Relaxed structures from a DFT study of Sb on Si's site next to Te on Si's site in Si (Fd-3m)

They can include metastable forms and reference structures, such as a clean host or a free molecule. Learned potentials proposed many of the starting structures, and made any amorphous part.

A periodic cell (SbSi254Te, charge +2, net moment 1 μB), relaxed in DD-r2SCAN (8.5% exact exchange):
256
Lattice="-10.8755 10.8755 10.8755 10.8755 -10.8755 10.8755 10.8755 10.8755 -10.8755" pbc="T T T"
Si 10.874 10.875 -10.871
Si 9.515 9.516 -9.514
Si 10.878 8.16 -8.159
Si 8.157 10.873 -8.156
Si 9.523 6.806 -6.797
Si 6.801 14.943 -6.798
Si 5.437 5.449 -5.431
Si 8.154 8.158 -5.442
Si 13.591 8.152 -5.448
Si 10.875 10.873 -5.442
Si 8.159 13.588 -5.436
Si 5.451 16.292 -5.42
Si 9.52 4.081 -4.076
Si 6.8 6.804 -4.075
Si 12.236 6.793 -4.09
Si 4.078 9.518 -4.078
Si 9.507 9.522 -4.088
Si 6.788 12.236 -4.085
Si 4.073 14.944 -4.07
Si 4.085 4.132 -4.025
Si 13.585 5.397 -2.76
Si 5.437 2.726 -2.707
Si 8.153 5.436 -2.721
Si 2.713 5.471 -2.686
Si 10.857 8.143 -2.74
Si 5.435 8.159 -2.717
Si 2.721 10.876 -2.72
Si 8.141 10.874 -2.731
Si 5.436 13.59 -2.716
Si 2.72 16.302 -2.703
Si 4.081 1.364 -1.351
Si 9.523 1.36 -1.351
Si 20.39 1.356 -1.355
Si 1.363 4.079 -1.355
Si 6.8 4.081 -1.352
Si 12.236 4.067 -1.364
Si 17.682 4.063 -1.369
Si 14.987 6.727 -1.43
Si 9.509 6.797 -1.36
Si 1.365 9.517 -1.361
Si 6.792 9.519 -1.36
Si 12.21 9.533 -1.402
Si 4.076 12.234 -1.358
Si 9.489 12.246 -1.383
Si 1.358 14.947 -1.351
Si 6.79 14.957 -1.362
Si 4.075 17.672 -1.354
Si 1.355 20.389 -1.351
Si 4.081 6.816 -1.341
Si 13.472 7.977 -0.18
Si 5.437 0 0.003
Si 10.878 -0.002 0.003
Si 16.302 -0.001 0.01
Si 2.719 2.72 0.004
Si 8.154 2.715 0.001
Si 13.591 2.708 -0.004
Si 19.035 2.712 0.004
Si 0.006 5.435 0.004
Si 5.435 5.439 0.003
Si 10.857 5.417 -0.013
Si 16.318 5.407 -0.005
Si 2.719 8.167 0.01
Si 8.146 8.153 -0.004
Si 0.01 10.879 -0.004
Si 5.434 10.876 0
Si 10.827 10.86 -0.033
Si 2.721 13.592 0.003
Si 8.145 13.601 0
Si 0.004 16.316 0.001
Si 4.073 -1.355 1.359
Si 9.515 -1.358 1.359
Si 14.949 -1.36 1.364
Si 1.365 1.354 1.359
Si 6.796 1.358 1.361
Si 12.235 1.355 1.361
Si 17.674 1.354 1.36
Si -1.336 4.054 1.355
Si 4.078 4.079 1.361
Si 9.507 4.069 1.365
Si 14.958 4.056 1.355
Si 1.365 6.796 1.36
Si 6.792 6.797 1.363
Si 12.21 6.755 1.377
Si -1.338 9.512 1.355
Si 4.078 9.521 1.364
Si 9.489 9.52 1.363
Si 1.363 12.235 1.361
Si 6.789 12.239 1.356
Si -1.35 14.962 1.365
Si 4.076 14.955 1.359
Si 1.36 17.674 1.361
Si 5.427 -2.708 2.718
Si 10.874 -2.714 2.718
Si 16.312 -2.715 2.719
Si 2.719 0 2.718
Si 8.157 0.001 2.717
Si 13.594 -0.001 2.719
Si 0.013 2.706 2.722
Si 5.434 2.716 2.717
Si 10.875 2.714 2.717
Si 16.317 2.708 2.722
Si -2.679 5.397 2.728
Si 2.721 5.437 2.72
Si 8.141 5.426 2.717
Si 13.598 5.409 2.715
Si 10.827 8.124 2.703
Si 0.01 8.152 2.722
Si 5.434 8.157 2.719
Si -2.691 10.872 2.715
Si 2.719 10.875 2.719
Si 8.137 10.881 2.724
Si 0.004 13.595 2.717
Si 5.433 13.596 2.718
Si -2.707 16.329 2.717
Si 2.718 16.312 2.717
Si 9.515 -4.073 4.075
Si 14.957 -4.07 4.083
Si 1.36 -1.358 4.074
Si 6.798 -1.359 4.073
Si 12.24 -1.36 4.073
Si 17.671 -1.358 4.077
Si -1.359 1.357 4.076
Si 4.076 1.359 4.074
Si 9.517 1.357 4.076
Si 14.952 1.355 4.078
Si 1.361 4.077 4.076
Si 6.788 4.071 4.079
Si 12.229 4.068 4.084
Si -1.348 6.793 4.077
Si 4.076 6.799 4.077
Si 9.489 6.774 4.09
Si 14.936 6.755 4.103
Si -4.037 9.533 4.103
Si 1.363 9.518 4.078
Si 6.789 9.513 4.083
Si -1.35 12.241 4.084
Si 4.079 12.23 4.073
Si 9.499 12.235 4.079
Si -4.055 14.981 4.09
Si 1.361 14.953 4.076
Si 6.792 14.955 4.075
Si 12.057 9.368 4.256
Si 10.871 -5.429 5.442
Si 8.16 -2.715 5.431
Si 13.595 -2.714 5.439
Si 5.442 0.003 5.427
Si 10.888 0.003 5.425
Si 16.31 -0.002 5.435
Si 2.721 2.719 5.433
Si 8.159 2.721 5.432
Si 13.596 2.714 5.438
Si 0.006 5.435 5.439
Si 5.436 5.441 5.433
Si 10.873 5.432 5.44
Si 2.721 8.16 5.435
Si 8.145 8.157 5.444
Si 0.004 10.873 5.438
Si 5.433 10.875 5.439
Si -2.713 13.597 5.44
Si 2.716 13.581 5.425
Si 8.147 13.598 5.442
Si -0.002 16.31 5.431
Si 5.434 16.31 5.431
Si -2.698 8.143 5.456
Si 13.61 8.124 5.486
Si -5.405 10.86 5.486
Si 10.801 10.887 5.512
Si 6.807 -4.088 6.782
Si 12.238 -4.073 6.798
Si 4.082 -1.364 6.775
Si 9.54 -1.363 6.773
Si 1.353 1.365 6.787
Si 6.801 1.359 6.786
Si 12.237 1.357 6.796
Si -1.362 4.081 6.793
Si 4.073 4.087 6.788
Si 9.513 4.074 6.8
Si -4.078 6.797 6.804
Si 1.358 6.806 6.79
Si 6.79 6.795 6.8
Si 12.223 6.774 6.824
Si -6.801 9.52 6.824
Si -1.35 9.522 6.806
Si 4.076 9.516 6.798
Si -4.055 12.246 6.824
Si 1.361 12.233 6.796
Si 6.792 12.231 6.798
Si 4.082 14.93 6.773
Si 9.463 9.509 6.85
Si 5.442 -2.724 8.126
Si 2.723 -0.004 8.128
Si 8.197 0.009 8.116
Si 5.451 2.737 8.136
Si 2.72 5.453 8.145
Si 10.871 -8.153 8.166
Si 8.159 -5.441 8.154
Si 10.882 -2.715 8.153
Si -0.002 2.721 8.151
Si 10.881 2.721 8.154
Si -2.717 5.436 8.16
Si 8.158 5.441 8.155
Si -5.434 8.153 8.167
Si 0.004 8.158 8.159
Si 5.435 8.159 8.158
Si 10.869 8.157 8.168
Si -8.162 10.881 8.176
Si -2.707 10.874 8.172
Si 2.718 10.873 8.156
Si 8.124 10.881 8.189
Si -0.002 13.588 8.154
Si 5.434 13.588 8.153
Si 6.867 -1.392 9.446
Si 9.531 -4.088 9.506
Si 4.061 1.384 9.474
Si 9.527 1.359 9.512
Si 1.348 4.105 9.493
Si 6.798 4.085 9.515
Si -1.363 6.804 9.513
Si 4.075 6.802 9.515
Si 9.513 6.795 9.523
Si -4.078 9.519 9.521
Si 1.36 9.518 9.517
Si 6.778 9.513 9.535
Si 4.078 12.229 9.515
Si 5.617 0.122 10.696
Si 2.734 2.768 10.842
Si 8.187 -2.724 10.871
Si 8.177 2.737 10.862
Si -5.441 5.439 10.878
Si -0.007 5.449 10.876
Si 5.441 5.448 10.872
Si -8.157 8.157 10.879
Si -2.721 8.159 10.878
Si 2.718 8.16 10.876
Si 8.155 8.159 10.878
Te 4.171 -1.453 12.142
Si 1.182 1.537 12.087
Si 6.867 -4.149 12.202
Si -1.413 4.132 12.228
Si 4.074 4.105 12.239
Si -4.098 6.816 12.232
Si 1.355 6.806 12.232
Si 6.798 6.802 12.238
Si 6.839 1.384 12.252
Si -0.074 2.793 13.605
Si 5.471 2.768 13.579
Si -2.752 5.471 13.599
Si 2.713 5.457 13.6
Si 5.617 -2.899 13.716
Sb 2.41 0.309 13.903
Si -6.798 6.796 14.948
Si 1.359 4.095 14.954
Si 4.226 1.537 15.131
Si 2.707 2.793 16.387
Si 1.359 1.36 17.69
Si -1.357 4.076 17.67

A periodic cell (SbSi254Te, charge +1), relaxed in DD-r2SCAN (8.5% exact exchange):
256
Lattice="-10.8755 10.8755 10.8755 10.8755 -10.8755 10.8755 10.8755 10.8755 -10.8755" pbc="T T T"
Si 10.873 10.874 -10.872
Si 9.515 9.515 -9.514
Si 10.878 8.158 -8.158
Si 8.157 10.874 -8.156
Si 9.521 6.803 -6.796
Si 6.804 14.944 -6.798
Si 5.44 5.45 -5.43
Si 8.155 8.16 -5.443
Si 13.592 8.153 -5.443
Si 8.16 13.588 -5.438
Si 5.448 16.291 -5.425
Si 9.519 4.079 -4.078
Si 6.803 6.805 -4.077
Si 12.236 6.789 -4.088
Si 4.079 9.518 -4.077
Si 9.51 9.519 -4.087
Si 6.791 12.236 -4.084
Si 4.075 14.945 -4.073
Si 4.09 4.151 -4.006
Si 5.44 2.726 -2.707
Si 8.155 5.436 -2.72
Si 13.592 5.407 -2.749
Si 2.712 5.482 -2.675
Si 10.862 8.146 -2.741
Si 5.437 8.16 -2.717
Si 2.719 10.876 -2.719
Si 8.146 10.874 -2.728
Si 5.433 13.589 -2.718
Si 2.719 16.304 -2.708
Si 4.081 1.364 -1.353
Si 9.521 1.361 -1.354
Si 20.387 1.357 -1.351
Si 1.361 4.082 -1.351
Si 6.803 4.08 -1.351
Si 12.236 4.069 -1.367
Si 17.679 4.068 -1.366
Si 14.972 6.746 -1.411
Si 9.515 6.794 -1.362
Si 1.362 9.518 -1.36
Si 6.795 9.519 -1.359
Si 12.234 9.497 -1.397
Si 4.076 12.233 -1.358
Si 9.498 12.244 -1.376
Si 1.358 14.948 -1.354
Si 6.789 14.955 -1.366
Si 4.075 17.673 -1.358
Si 1.354 20.388 -1.353
Si 4.082 6.823 -1.333
Si 13.552 8.048 -0.108
Si 5.437 0 0.002
Si 10.878 -0.001 0.002
Si 16.298 0 0.015
Si 2.719 2.721 0.004
Si 8.155 2.714 0.004
Si 13.592 2.713 -0.003
Si 0.002 5.436 0.005
Si 5.437 5.439 0.003
Si 10.862 5.415 -0.01
Si 16.32 5.42 -0.007
Si 2.718 8.171 0.015
Si 8.152 8.152 -0.005
Si 10.845 10.834 -0.047
Si 0.005 10.877 -0.003
Si 5.435 10.875 0.001
Si 2.719 13.592 0.002
Si 8.144 13.602 -0.002
Si 0.004 16.314 0.004
Si 5.434 16.315 0
Si 12.234 6.759 1.341
Si 4.07 -1.352 1.359
Si 9.515 -1.357 1.358
Si 14.946 -1.36 1.367
Si 1.363 1.355 1.359
Si 6.795 1.357 1.361
Si 12.236 1.358 1.36
Si 17.672 1.356 1.361
Si -1.341 4.06 1.36
Si 4.079 4.079 1.362
Si 9.51 4.069 1.363
Si 14.959 4.066 1.354
Si 1.362 6.797 1.361
Si 6.795 6.797 1.362
Si -1.348 9.51 1.354
Si 4.078 9.524 1.367
Si 9.494 9.521 1.364
Si 1.36 12.234 1.36
Si 6.79 12.239 1.356
Si -1.351 14.959 1.363
Si 4.076 14.955 1.358
Si 1.361 17.674 1.361
Si 5.422 -2.704 2.719
Si 10.873 -2.715 2.718
Si 16.312 -2.717 2.719
Si 2.717 0.001 2.719
Si 8.157 0 2.718
Si 13.592 0 2.72
Si 0.01 2.708 2.72
Si 5.435 2.716 2.718
Si 10.876 2.716 2.717
Si 16.316 2.713 2.72
Si -2.689 5.408 2.721
Si 2.719 5.437 2.719
Si 8.146 5.428 2.718
Si 13.599 5.422 2.714
Si 10.845 8.109 2.678
Si 0.005 8.153 2.72
Si 5.435 8.157 2.719
Si -2.704 10.87 2.714
Si 2.718 10.877 2.72
Si 8.14 10.882 2.726
Si 0.002 13.593 2.717
Si 5.433 13.596 2.718
Si -2.71 16.324 2.718
Si 2.718 16.313 2.718
Si 9.512 -4.07 4.077
Si 14.956 -4.072 4.083
Si 1.36 -1.36 4.077
Si 6.797 -1.358 4.075
Si 12.239 -1.36 4.074
Si 17.671 -1.358 4.076
Si -1.357 1.356 4.077
Si 4.078 1.358 4.077
Si 9.519 1.358 4.075
Si 14.953 1.358 4.077
Si 1.362 4.075 4.077
Si 6.791 4.073 4.08
Si 12.235 4.072 4.078
Si -1.35 6.789 4.077
Si 4.076 6.798 4.076
Si 9.498 6.78 4.087
Si 14.972 6.759 4.079
Si -4.041 9.497 4.079
Si 1.36 9.516 4.077
Si 6.79 9.513 4.083
Si -1.354 12.234 4.078
Si 4.078 12.23 4.074
Si 9.499 12.237 4.081
Si -4.062 14.971 4.087
Si 1.36 14.951 4.075
Si 6.788 14.958 4.077
Si 4.076 17.672 4.075
Si 12.039 9.325 4.274
Si 10.872 -5.426 5.441
Si 8.157 -2.714 5.435
Si 13.595 -2.715 5.44
Si 0.001 -0.002 5.435
Si 5.44 0.001 5.433
Si 10.886 0.001 5.427
Si 16.311 -0.001 5.435
Si 2.72 2.718 5.435
Si 8.16 2.718 5.432
Si 13.596 2.716 5.437
Si 0.005 5.433 5.438
Si 5.433 5.439 5.433
Si 10.876 5.431 5.437
Si 2.719 8.158 5.435
Si 8.144 8.154 5.446
Si 0.002 10.874 5.437
Si 5.433 10.874 5.44
Si -2.713 13.593 5.437
Si 2.717 13.583 5.427
Si 8.144 13.598 5.441
Si 0 16.309 5.432
Si 5.432 16.312 5.435
Si -2.697 8.146 5.451
Si 13.635 8.109 5.468
Si -5.391 10.834 5.468
Si 10.782 10.868 5.531
Si 6.803 -4.085 6.787
Si 12.236 -4.07 6.801
Si 4.083 -1.365 6.785
Si 9.534 -1.359 6.779
Si 1.36 1.358 6.792
Si 6.804 1.358 6.788
Si 12.238 1.358 6.794
Si -1.361 4.079 6.794
Si 4.074 4.084 6.789
Si 9.515 4.075 6.798
Si -4.076 6.794 6.797
Si 1.358 6.803 6.792
Si 6.789 6.791 6.799
Si 12.226 6.78 6.814
Si -6.803 9.521 6.819
Si -1.351 9.519 6.803
Si 4.076 9.515 6.798
Si -4.062 12.244 6.814
Si 1.36 12.232 6.794
Si 6.788 12.233 6.801
Si 4.077 14.935 6.779
Si 9.443 9.504 6.87
Si 5.444 -2.726 8.14
Si 2.724 -0.005 8.141
Si 8.186 0.002 8.127
Si 0 2.718 8.15
Si 5.448 2.732 8.135
Si 2.719 5.448 8.147
Si 10.872 -8.153 8.168
Si 8.159 -5.441 8.154
Si 10.878 -2.714 8.155
Si 10.881 2.718 8.153
Si -2.718 5.436 8.158
Si 8.158 5.439 8.155
Si -5.433 8.152 8.161
Si 0.004 8.16 8.158
Si 5.434 8.156 8.158
Si 10.867 8.154 8.169
Si -8.164 10.882 8.173
Si -2.71 10.874 8.167
Si 2.718 10.874 8.156
Si 8.112 10.882 8.201
Si 0 13.588 8.153
Si 5.432 13.591 8.155
Si 9.526 -4.085 9.51
Si 6.848 -1.378 9.465
Si 4.097 1.36 9.478
Si 9.525 1.358 9.509
Si 1.35 4.095 9.5
Si 6.799 4.078 9.513
Si -1.361 6.805 9.51
Si 4.075 6.799 9.516
Si 9.514 6.791 9.524
Si -4.079 9.519 9.518
Si 1.361 9.517 9.518
Si 6.77 9.512 9.542
Si 4.076 12.232 9.516
Si 5.545 0.041 10.767
Si 2.759 2.749 10.828
Si 8.157 -8.16 10.88
Si 8.173 -2.726 10.869
Si 8.178 2.732 10.865
Si -0.008 5.45 10.873
Si 5.442 5.442 10.871
Si -8.157 8.157 10.878
Si -2.721 8.16 10.875
Si 2.718 8.159 10.876
Si 8.155 8.156 10.879
Si 1.164 1.554 12.044
Si 6.848 -4.13 12.216
Si 6.835 1.36 12.216
Si 4.073 4.1 12.24
Si -1.432 4.15 12.223
Si -4.105 6.823 12.231
Si 1.354 6.804 12.232
Si 6.796 6.799 12.238
Sb 4.017 -1.298 12.296
Si 5.545 -2.827 13.636
Si 5.484 2.749 13.553
Si -0.094 2.812 13.588
Si -2.764 5.482 13.601
Si 2.712 5.454 13.601
Te 2.12 0.598 14.193
Si 1.356 4.095 14.956
Si 4.269 1.555 15.149
Si 2.725 2.812 16.407
Si 1.356 1.362 17.689
Si -1.358 4.076 17.671

A periodic cell (SbSi254Te, charge +1), relaxed in r2SCAN:
256
Lattice="-10.8885 10.8885 10.8885 10.8885 -10.8885 10.8885 10.8885 10.8885 -10.8885" pbc="T T T"
Si 10.886 10.887 -10.885
Si 9.526 9.526 -9.525
Si 10.891 8.168 -8.167
Si 8.166 10.887 -8.166
Si 9.533 6.811 -6.804
Si 6.812 14.962 -6.807
Si 5.446 5.457 -5.436
Si 8.165 8.17 -5.449
Si 13.609 8.163 -5.449
Si 8.17 13.604 -5.445
Si 5.454 16.31 -5.431
Si 9.531 4.084 -4.082
Si 6.811 6.813 -4.082
Si 12.251 6.798 -4.093
Si 4.084 9.529 -4.082
Si 9.521 9.53 -4.092
Si 6.799 12.251 -4.089
Si 4.079 14.963 -4.078
Si 4.095 4.155 -4.011
Si 13.609 5.414 -2.752
Si 5.446 2.73 -2.709
Si 8.165 5.443 -2.723
Si 2.715 5.488 -2.678
Si 5.444 8.169 -2.72
Si 10.875 8.155 -2.744
Si 2.723 10.889 -2.723
Si 8.155 10.887 -2.732
Si 5.44 13.605 -2.721
Si 2.723 16.323 -2.711
Si 4.086 1.365 -1.354
Si 9.533 1.362 -1.355
Si 20.411 1.359 -1.353
Si 1.362 4.087 -1.353
Si 6.811 4.085 -1.353
Si 12.251 4.074 -1.369
Si 17.7 4.073 -1.367
Si 9.527 6.803 -1.364
Si 14.989 6.755 -1.411
Si 1.364 9.529 -1.361
Si 6.803 9.53 -1.361
Si 12.248 9.509 -1.4
Si 4.081 12.247 -1.36
Si 9.508 12.259 -1.379
Si 1.359 14.965 -1.355
Si 6.797 14.973 -1.368
Si 4.08 17.694 -1.359
Si 1.356 20.413 -1.354
Si 4.087 6.831 -1.335
Si 13.565 8.058 -0.108
Si 5.443 0 0.002
Si 10.891 -0.001 0.002
Si 16.317 0 0.015
Si 2.722 2.724 0.004
Si 8.165 2.717 0.004
Si 13.609 2.717 -0.003
Si 0.002 5.443 0.005
Si 5.444 5.446 0.003
Si 10.875 5.422 -0.011
Si 16.339 5.427 -0.006
Si 2.721 8.181 0.015
Si 8.162 8.161 -0.005
Si 10.856 10.848 -0.049
Si 0.005 10.89 -0.003
Si 5.442 10.888 0.001
Si 2.723 13.607 0.002
Si 8.153 13.618 -0.003
Si 0.004 16.334 0.004
Si 5.441 16.334 0
Si 12.248 6.766 1.343
Si 4.075 -1.354 1.361
Si 9.526 -1.359 1.36
Si 14.964 -1.362 1.369
Si 1.365 1.356 1.361
Si 6.803 1.358 1.362
Si 12.25 1.359 1.361
Si 17.693 1.358 1.363
Si -1.343 4.064 1.362
Si 4.084 4.084 1.363
Si 9.521 4.074 1.364
Si 14.977 4.071 1.356
Si 1.364 6.805 1.363
Si 6.803 6.805 1.364
Si -1.349 9.522 1.356
Si 4.083 9.535 1.369
Si 9.506 9.532 1.366
Si 1.362 12.248 1.361
Si 6.798 12.254 1.358
Si -1.353 14.977 1.364
Si 4.08 14.972 1.36
Si 1.363 17.695 1.362
Si 5.429 -2.708 2.722
Si 10.886 -2.719 2.721
Si 16.331 -2.72 2.722
Si 2.72 0.001 2.723
Si 8.166 0 2.721
Si 13.609 0 2.724
Si 0.01 2.711 2.723
Si 5.442 2.719 2.721
Si 10.889 2.719 2.72
Si 16.335 2.717 2.724
Si -2.693 5.414 2.724
Si 2.723 5.443 2.722
Si 8.155 5.434 2.721
Si 13.615 5.428 2.717
Si 10.856 8.117 2.682
Si 0.005 8.163 2.724
Si 5.442 8.167 2.722
Si -2.707 10.883 2.717
Si 2.721 10.89 2.724
Si 8.149 10.895 2.729
Si 0.002 13.609 2.72
Si 5.44 13.612 2.721
Si -2.713 16.344 2.721
Si 2.721 16.332 2.721
Si 9.523 -4.075 4.082
Si 14.974 -4.077 4.088
Si 1.362 -1.361 4.082
Si 6.805 -1.36 4.08
Si 12.253 -1.362 4.079
Si 17.692 -1.36 4.081
Si -1.358 1.358 4.081
Si 4.082 1.36 4.082
Si 9.53 1.359 4.08
Si 14.971 1.359 4.082
Si 1.364 4.08 4.081
Si 6.799 4.077 4.085
Si 12.25 4.077 4.083
Si -1.352 6.798 4.082
Si 4.081 6.807 4.081
Si 9.508 6.787 4.093
Si 14.99 6.767 4.085
Si -4.045 9.509 4.085
Si 1.362 9.527 4.082
Si 6.798 9.524 4.088
Si -1.356 12.249 4.083
Si 4.083 12.245 4.079
Si 9.51 12.252 4.086
Si -4.066 14.99 4.093
Si 1.362 14.968 4.08
Si 6.797 14.976 4.081
Si 4.081 17.693 4.08
Si 12.051 9.332 4.281
Si 10.885 -5.433 5.448
Si 8.167 -2.718 5.442
Si 13.611 -2.718 5.446
Si 0.001 -0.002 5.441
Si 5.447 0.001 5.439
Si 10.899 0.001 5.433
Si 16.33 -0.001 5.441
Si 2.723 2.721 5.441
Si 8.17 2.721 5.438
Si 13.612 2.719 5.443
Si 0.005 5.44 5.444
Si 5.44 5.445 5.439
Si 10.889 5.437 5.444
Si 2.723 8.168 5.441
Si 0.002 10.887 5.443
Si 5.44 10.887 5.446
Si -2.715 13.61 5.444
Si 2.721 13.599 5.433
Si 8.154 13.614 5.448
Si 0 16.329 5.438
Si 5.439 16.331 5.442
Si 13.65 8.117 5.476
Si -2.7 8.156 5.457
Si 8.153 8.164 5.452
Si -5.396 10.848 5.476
Si 10.795 10.882 5.537
Si 6.811 -4.09 6.796
Si 12.251 -4.075 6.809
Si 4.088 -1.367 6.793
Si 9.545 -1.361 6.787
Si 1.361 1.36 6.8
Si 6.812 1.359 6.796
Si 12.252 1.359 6.802
Si -1.363 4.084 6.801
Si 4.079 4.089 6.796
Si 9.526 4.079 6.806
Si -4.081 6.803 6.805
Si 1.359 6.811 6.799
Si 6.797 6.799 6.807
Si 12.24 6.787 6.824
Si -6.811 9.532 6.827
Si -1.353 9.531 6.811
Si 4.08 9.526 6.806
Si 1.362 12.246 6.802
Si 6.797 12.248 6.809
Si -4.066 12.259 6.824
Si 4.082 14.953 6.787
Si 9.455 9.515 6.877
Si 5.45 -2.729 8.15
Si 8.196 0.001 8.137
Si 5.454 2.735 8.144
Si 10.885 -8.163 8.178
Si 8.169 -5.447 8.164
Si 10.891 -2.718 8.165
Si 2.727 -0.005 8.15
Si 0 2.721 8.159
Si 10.894 2.721 8.162
Si -2.721 5.443 8.167
Si 8.167 5.445 8.165
Si 2.723 5.455 8.156
Si -5.44 8.161 8.171
Si 0.004 8.17 8.167
Si 5.44 8.166 8.168
Si 10.88 8.164 8.179
Si -8.174 10.895 8.183
Si -2.713 10.887 8.178
Si 2.721 10.887 8.166
Si 8.122 10.895 8.21
Si 0 13.604 8.162
Si 5.439 13.608 8.165
Si 9.536 -4.09 9.521
Si 6.855 -1.379 9.477
Si 4.101 1.362 9.489
Si 9.536 1.359 9.52
Si 1.351 4.101 9.51
Si 6.807 4.083 9.525
Si -1.363 6.813 9.521
Si 4.08 6.807 9.528
Si 9.525 6.799 9.536
Si -4.084 9.53 9.529
Si 1.363 9.529 9.529
Si 4.081 12.246 9.527
Si 6.779 9.523 9.553
Si 5.552 0.044 10.78
Si 2.762 2.753 10.84
Si 8.167 -8.169 10.893
Si 8.182 -2.729 10.882
Si 8.188 2.735 10.878
Si 5.448 5.448 10.884
Si -0.008 5.457 10.886
Si -8.167 8.167 10.891
Si -2.724 8.169 10.888
Si 2.722 8.168 10.889
Si 8.164 8.166 10.892
Si 1.163 1.558 12.055
Si 6.855 -4.134 12.232
Si 6.843 1.362 12.231
Si -1.433 4.155 12.237
Si -4.11 6.831 12.246
Si 1.356 6.812 12.247
Sb 4.018 -1.297 12.314
Si 4.078 4.104 12.254
Si 6.804 6.807 12.252
Si -0.093 2.814 13.604
Si 5.493 2.753 13.57
Si -2.766 5.488 13.617
Si 2.715 5.46 13.617
Si 5.552 -2.831 13.655
Te 2.128 0.594 14.205
Si 1.358 4.1 14.974
Si 4.278 1.558 15.169
Si 2.728 2.815 16.425
Si 1.358 1.363 17.711
Si -1.359 4.081 17.692
